optB88-vdW run on monoclinic ZnIn4GeN6 (Cm, monoclinic) finished: heat of formation = -0.11 eV/atom
vdW-DF-C09 run on BaSrZrTiO6 (Pmm2), -0.75% uniaxial strain along [001] finished: CBM effective mass = 0.58 m₀